A sheet of SnPtSSe3 was studied in HSE03 (remark: doubtful: it includes the strain energy of another functional's geometry), where its enthalpy of mixing from the two-dimensional end members Pt₂SSe₃ and Sn₂SSe₃ of the same structure type equals -11.35 meV/atom.
Within AM05, a neutral Zn interstitial in MnZnS2 (space group Cm) (32-atom cell) is found to have a total spin magnetic moment of the cell of 1.954 μ_B and a highest spin magnetic moment among all atomic sites of 4.337 μ_B.
A neutral Ge interstitial (Geᵢ) in Si₂GeSn (space group R3m, #160) (52-atom cell, from the pure elements) was studied in PET-OMat-S (machine-learned potential), where its E_form equals 2.48 eV.
The (110) surface of δ′-Ti2N (space group I41/amd) (5.8 Å film) was studied in PBE, where its density of states N(E) averaged over approximately EF ± 0.2 eV equals 1.008 states/eV per atom.
A neutral C interstitial (Cᵢ) in Ta₂ZrC₃ (space group Pmmm, #47) (24-atom cell, from the pure elements) was studied in r2SCAN (remark: doubtful: it includes the strain energy of another functional's geometry), where its E_form equals 4.46 eV.
Bi-I(0001) surface (11.5 Å film) was studied in PBEsol, where its computed Eg equals 0.00 eV. In experiments on bulk Bi (R-3m), the smallest direct gap is 0.01 eV (semimetal, gap at L point, approximate).
Within LDA, Pb₃Si₂C(100) surface (space group I4̄m2, #119) (6.2 Å film) is found to have a surface energy σ of 0.44 J m-2.
Within RPBE, FeB-type TiSi(010) surface (space group Pnma, #62) (3.6 Å film) is found to have an electron work function of 4.16 eV.
Within HSEsol, P replacing C (P_{C}) in 3C-GeC (25% P) (remark: doubtful) is found to have a total spin magnetic moment of the cell of 0.463 μ_B and a highest spin magnetic moment among all atomic sites of 0.039 μ_B.
Within HSE06, PbCsI₂Cl (space group P4/mmm, #123) (remark: doubtful: it includes the strain energy of another functional's geometry) is found to have a ΔE_mix vs. Pm3̄m CsPbCl₃ and Pm3̄m CsPbI₃ of 2.360 meV/atom.
A (112̄0)-oriented slab of AlGaN₂ (about 8 Å thick) was studied in PBE, where its conduction band minimum below the vacuum level equals 3.53 eV.
The (110) surface of CoCu2 (space group C2/m) (7.1 Å film) was studied in r2SCAN, where its density of states N(E) averaged over approximately EF ± 0.2 eV equals 0.526 states/eV per atom, its spin polarization around the Fermi energy equals -44.08 % and its highest spin magnetic moment among all atomic sites equals 2.037 μ_B.
Within PBE, the (11-20) surface of EuAl2Si2 (space group P-3m1) (8.4 Å film) is found to have an avg. NN distance rNN of 2.590 Å, a film thickness t from the outermost nuclear positions of 6.581 Å and a shortest interatomic distance of 2.451 Å.
Within MACE-MPA-0 (machine-learned potential), S substituting for P (site 3 of 5) in In2GaAl2P5 (space group Cm) (1 in 15) is found to have a substitution energy E_sub of -0.29 eV.
Within r²SCAN+D3(BJ), the (0001) surface of Cu3Sn (space group P63/mmc) (8.6 Å film) is found to have an electron work function of 4.49 eV.
Cs-I was studied in PBEsol, where its density of states N(E) averaged over approximately EF ± 0.4 eV equals 1.203 states/eV per atom.
Within PBEsol, Mo₂Ti(010) surface (space group P2₁/m, #11) (4.4 Å film) is found to have an avg. NN distance rNN of 2.507 Å, a film thickness t from the outermost nuclear positions of 2.105 Å and a shortest interatomic distance of 2.496 Å.
The (010) surface of alpha-V2O5 (space group Pmmn) (5.8 Å film) was studied in PBEsol, where its avg. NN distance rNN equals 1.691 Å, its film thickness t from the outermost nuclear positions equals 4.376 Å and its shortest interatomic distance equals 1.587 Å.
Within r²SCAN+D3(BJ), a 2D sheet of VHfS₄ (space group C2/m, #12) (2 layers) is found to have a density of states N(E) averaged over approximately EF ± 0.2 eV of 0.292 states/eV per atom, a spin polarization around the Fermi energy of 93.35 % and a highest spin magnetic moment among all atomic sites of 1.116 μ_B.
HfZr3C2N2 (space group Cmmm) was studied in optB88-vdW, where its average volume per atom equals 12.4 Å^3/atom.
GaInS₂ (space group R3m, #160) was studied in r²SCAN+rVV10 (remark: doubtful: it includes the strain energy of another functional's geometry), where its formation energy per atom equals -0.74 eV/atom.
The (100) surface of γ-TiCu (space group P4/nmm) (9.4 Å film) was studied in LDA, where its surface energy σ equals 2.69 J m-2.
The (010) surface of SnGeSeTe (space group R3m) (8.4 Å film) was studied in PBEsol, where its computed minimum vertical band gap equals 0.672 eV.
Within PBEsol, WMo₃Ge₄Si₄ (space group I4mm, #107) is found to have a density of states N(E) averaged over approximately EF ± 0.4 eV of 0.179 states/eV per atom and a ΔE_mix vs. I4mm WGeSi and I4mm MoGeSi of -1.073 meV/atom.